First-principles data

formula & system & theory & remark & band centre of the lowest spin-majority Ti d band within the conduction band, measured from the valence band maximum [eV] & lower edge of the lowest majority-spin Ti d band in the conduction band relative to the VBM [eV] & majority-spin lowest Ti d band top in the conduction band, referenced to the valence band maximum [eV] & fractional occupation of the lowest-energy majority-spin Ti d level in the CB [%] & localisation on the Ti atom of the lowest majority-spin Ti d band in the conduction band [%] \\
\hline
Ti-substituted α-Ga₂O₃ (R-3c) ([Ti] = 2.6×10²¹ cm⁻³, 6.25% of Ga sites) & periodic charge-neutral dopants, lattice of the undoped crystal from r2SCAN, site point group 1, no spin-orbit coupling & TASK on r2SCAN geometries & not checked against measurements; another form is close in energy, and other methods may prefer it & 5.19 & 5.09 & 5.33 & 0.0 & 86 \\
Ti_Zn-doped Zn₂SnO₄ (P₄₁₂₂) at 12.5% site fraction, 3.1×10²¹ Ti/cm³ & neutral dopants periodically arranged on sites with 6-fold oxygen coordination, undoped lattice constants from r2SCAN, SOC omitted & LAK on r2SCAN geometries & not checked against measurements; dopant states pin the Fermi level, so the carrier count is an estimate; the valence band edge is ill-defined & 2.96 & 2.75 & 3.13 & 100 & 85 \\